Within scalar-relativistic CCSD(T), an isolated neutral Xe–Bi atom pair (lowest-energy electronic solution found, vs. two non-interacting atoms) (remark: not checked against measurements; lacks spin-orbit coupling, which matters here) is found to have an interaction energy ΔE$_{int}$ at 2 Å of 11.74 eV, an interaction energy ΔE$_{int}$ at 2.2 Å of 6.274 eV, an interaction energy ΔE$_{int}$ at 2.4 Å of 3.554 eV, an interaction energy ΔE$_{int}$ at 2.6 Å of 2.249 eV, an interaction energy ΔE$_{int}$ at 2.8 Å of 1.653 eV and an interaction energy ΔE$_{int}$ at 3 Å of 0.940 eV.

an isolated neutral Cu–Lu atom pair (lowest-energy electronic solution found, vs. two non-interacting atoms) was studied in scalar-relativistic r²SCAN (remark: not checked against measurements), where its interaction energy ΔE$_{int}$ at 0.35 Å equals 7358.0 eV, its interaction energy ΔE$_{int}$ at 0.4 Å equals 4940.7 eV, its interaction energy ΔE$_{int}$ at 0.45 Å equals 3430.7 eV, its interaction energy ΔE$_{int}$ at 0.5 Å equals 2450.4 eV, its interaction energy ΔE$_{int}$ at 0.6 Å equals 1311.5 eV and its interaction energy ΔE$_{int}$ at 0.7 Å equals 710.5 eV.

an isolated pair of neutral Ag and Bi atoms (lowest electronic state found, relative to the separate atoms) was studied in scalar-relativistic Hartree-Fock (remark: not checked against measurements), where its interaction energy ΔE$_{int}$ at 0.9 Å equals 533.0 eV, its interaction energy ΔE$_{int}$ at 1 Å equals 341.3 eV and its interaction energy ΔE$_{int}$ at 1.1 Å equals 224.0 eV.

Within scalar-relativistic ωB97M-V, an isolated neutral P–Ba atom pair (lowest-energy electronic solution found, vs. two non-interacting atoms) (remark: not checked against measurements) is found to have an interaction energy ΔE$_{int}$ at 0.25 Å of 8705.2 eV, an interaction energy ΔE$_{int}$ at 0.3 Å of 5790.4 eV, an interaction energy ΔE$_{int}$ at 0.35 Å of 3921.2 eV, an interaction energy ΔE$_{int}$ at 0.4 Å of 2744.0 eV, an interaction energy ΔE$_{int}$ at 0.45 Å of 1991.5 eV and an interaction energy ΔE$_{int}$ at 0.5 Å of 1492.4 eV.

an isolated neutral Ca–I atom pair (lowest-energy electronic solution found, vs. two non-interacting atoms) was studied in scalar-relativistic r²SCAN (remark: not checked against measurements), where its interaction energy ΔE$_{int}$ at 1.2 Å equals 88.46 eV, its interaction energy ΔE$_{int}$ at 1.3 Å equals 61.68 eV, its interaction energy ΔE$_{int}$ at 1.4 Å equals 43.46 eV, its interaction energy ΔE$_{int}$ at 1.5 Å equals 30.63 eV, its interaction energy ΔE$_{int}$ at 1.6 Å equals 21.21 eV and its interaction energy ΔE$_{int}$ at 1.8 Å equals 9.130 eV.

Within scalar-relativistic MP2, an isolated pair of neutral Na and Ti atoms (lowest electronic state found, relative to the separate atoms) (remark: not checked against measurements) is found to have an interaction energy ΔE$_{int}$ at 0.125 Å of 11901.0 eV, an interaction energy ΔE$_{int}$ at 0.15 Å of 8657.1 eV, an interaction energy ΔE$_{int}$ at 0.2 Å of 4963.4 eV, an interaction energy ΔE$_{int}$ at 0.25 Å of 3102.0 eV, an interaction energy ΔE$_{int}$ at 0.3 Å of 2089.1 eV and an interaction energy ΔE$_{int}$ at 0.35 Å of 1489.3 eV.

Within scalar-relativistic PBE0, an isolated neutral F–Rh atom pair (lowest-energy electronic solution found, vs. two non-interacting atoms) (remark: not checked against measurements) is found to have an interaction energy ΔE$_{int}$ at 0.5 Å of 803.3 eV, an interaction energy ΔE$_{int}$ at 0.6 Å of 430.9 eV, an interaction energy ΔE$_{int}$ at 0.7 Å of 239.1 eV, an interaction energy ΔE$_{int}$ at 0.8 Å of 139.0 eV, an interaction energy ΔE$_{int}$ at 0.9 Å of 83.15 eV and an interaction energy ΔE$_{int}$ at 1 Å of 49.61 eV.

Within scalar-relativistic LDA, an isolated neutral F–Pt atom pair (lowest-energy electronic solution found, vs. two non-interacting atoms) (remark: not checked against measurements; lacks spin-orbit coupling, which matters here) is found to have an interaction energy ΔE$_{int}$ at 0.8 Å of 182.5 eV, an interaction energy ΔE$_{int}$ at 0.9 Å of 107.8 eV, an interaction energy ΔE$_{int}$ at 1 Å of 63.00 eV, an interaction energy ΔE$_{int}$ at 1.1 Å of 35.24 eV, an interaction energy ΔE$_{int}$ at 1.2 Å of 18.06 eV and an interaction energy ΔE$_{int}$ at 1.3 Å of 7.624 eV.